DFT results

We ran HISS+SOC on a film with its surfaces parallel to the (110) planes of AuBi (≈10 Å thick, Au → Pd substitution at the outermost Au sites) and found that its density of states within about 0.2 eV of the Fermi energy is 0.449 states/eV per atom.
We ran r2SCAN on a neutral W vacancy defect (site 2 of 2) in W2TiVO8 in Pmm2 (calculated in a cell of 24 atoms) (remark: doubtful) and found that its density of states within about 0.4 eV of the Fermi energy is 0.185 states/eV per atom, its DOS spin polarization near EF is 58.35 % and its total magnetization of the cell is 3.837 μB.
When GeSi3C in R-3m is calculated with r2SCAN, the formation energy per atom is 0.39 eV per atom.
We ran HSE06 on the (11-20) facet of Co2NiAl4 in R3m (film thickness 4.1 Å) and found that its net spin moment is 0.50 μB/atom.
When the (100) facet of paramontroseite VO2 in Pnma (film thickness 13.9 Å) is calculated with HSE06, the calculated energy gap is 0.00 eV. Experiment gives bulk VO2 (P21/c) a band gap of 0.6 eV.
When InGeI3 in Cmcm is calculated with LDA, the harmonic average of the effective mass of holes over crystal directions is 0.766 m0.
When neutral vanadium on the P site (9-fold site) in HfV6P4 in P-6m2 (calculated in a cell of 33 atoms) is calculated with r2SCAN (remark: doubtful: the average over energy may be far from the value at the Fermi level itself, and can even change the other way), the density of states within about 0.4 eV of the Fermi energy is 0.837 states/eV per atom.
When a S-for-Se substitution (site 2 of 3) in Cu2TeSe3 in Cc (site fraction 1/18) is calculated with HSE06, the calculated widest gap in the density of states around EF is 1.425 eV and the calculated HOMO-LUMO energy gap ΔEHL is 1.425 eV.
We ran PBEsol on W substituting for Sr in rock-salt SrO in Fm-3m (1 in 16) and found that its total magnetization of the cell is 2 μB and its highest spin magnetic moment among all atomic sites is 1.131 μB.
When the (100) facet of Rh3Pt7 in C2/m (film thickness 6.9 Å) is calculated with PBEsol (remark: doubtful), the density of states within about 0.2 eV of the Fermi energy is 1.867 states/eV per atom.
When YIn2Sc3Pd6 in Immm is calculated with optPBE-vdW, the density of states within about 0.4 eV of the Fermi energy is 0.596 states/eV per atom.
We ran r2SCAN+SOC on the (10-11) facet of BaSi2 in P6/mmm (film thickness 14.5 Å) and found that its E_vac − EF is 3.07 eV.
When Sr2CuP2O8 in C2/m is calculated with r2SCAN+D3(BJ) (remark: not the ground state), the calculated widest gap in the density of states around EF is 2.448 eV and the calculated HOMO-LUMO energy gap ΔEHL is 1.361 eV.
When the (100) facet of Zr4PtGa in I422 (film thickness 13.3 Å) is calculated with rev-vdW-DF2, the calculated energy gap is 0.00 eV.
When the (100) facet of La4InTe3 in I4/mmm (film thickness 6.4 Å) is calculated with HSE12, the calculated energy gap is 0.00 eV.
When the (110) facet of B2 TiRu in Pm-3m (film thickness 10.8 Å) is calculated with BLYP, the density of states within about 0.2 eV of the Fermi energy is 0.716 states/eV per atom.
We ran LDA on a Sn-for-Pb substitution (site 3 of 4) in MgPb7Se8 in P-1 (site fraction 1/14) (remark: doubtful: it includes the strain energy of another functional's geometry) and found that its substitution energy is 0.22 eV.
When Ba3Au4 in Immm is calculated with HISS, the density of states within about 0.2 eV of the Fermi energy is 0.511 states/eV per atom.
When the (100) facet of In3NSb2 in I-4m2 (film thickness 8.4 Å) is calculated with r2SCAN, the average distance from each atom to its closest neighbor is 2.485 Å, the separation of the film's two opposite outermost atomic planes is 7.272 Å and the smallest interatomic separation is 2.122 Å.
We ran PBEsol on the (010) facet of Pd2Ni3GeSi3 in Amm2 (film thickness 10.7 Å) and found that its E_vac − EF is 4.74 eV.
When the (100) surface of Co2Pt2Ni7 in C2/m (11.4 Å film) is calculated with HSE06, the E_vac − EF is 4.49 eV.
When the (001) surface of Cs2PbBrI3 in Immm (9.5 Å film) is calculated with HSE06, the average distance from each atom to its closest neighbor is 3.360 Å, the separation of the film's two opposite outermost atomic planes is 6.433 Å and the smallest interatomic separation is 2.979 Å.
When a Bi-for-Ge substitution in PdGeS3 in C2/m (site fraction 1/6) is calculated with HSE06 (remark: doubtful: it includes the strain energy of another functional's geometry), the substitution energy is 2.02 eV.
When the (101) facet of BaCaPb in P4/nmm (film thickness 17.8 Å) is calculated with TASK, the conduction band minimum below the vacuum level is 3.22 eV.
When AuCu5Sn4 in P1 is calculated with HSE06, the density of states within about 0.4 eV of the Fermi energy is 0.256 states/eV per atom.
When Ga2NAs in Cm is calculated with r2SCAN, the unit-cell parameter a is 13.18 Å, the b-axis length is 3.603 Å and the lattice parameter c is 6.221 Å.
When the (10-10) facet of D019 Ti3Sn (film thickness 15.2 Å) is calculated with PBEsol, the E_vac − EF is 4.31 eV.
We ran PBEsol on Al2Te3 in R-3 and found that its calculated energy gap is 0.00 eV. Measurements on Al2Te3 (phase not stated) find a band gap of 2.4 eV.
When TiRuRhAl in F-43m is calculated with WC, the density of states within about 0.2 eV of the Fermi energy is 0.074 states/eV per atom.
We ran HSE06 on the (110) facet of CaZn3Ge2 in C2/m (film thickness 7.8 Å) and found that its calculated energy gap is 0.00 eV.
We ran r2SCAN on the (100) surface of Ba3Pd2Ga2 in Immm (10.9 Å film) and found that its E_vac − EF is 2.53 eV.
We ran r2SCAN+SOC on a Ta-for-Nb substitution in NbMo7 in R-3m (site fraction 1/4) (remark: doubtful: it includes the strain energy of another functional's geometry) and found that its substitution energy is -0.14 eV.